DFT results

| Compound | System | Method | Remark | TS energy shift, covered minus clean surface, gas-referenced [eV] |
|---|---|---|---|---|
| the reaction N2O* → N2* + O* on Ru(0001) precovered with 2.9 CH2CHCH2 per nm² | 1.02 nm² cell | r²SCAN+rVV10//rev-vdW-DF2 | the same calculation in rev-vdW-DF2 missed its lab check on clean surfaces' barriers; the clean surface's value is doubtful | -0.17 |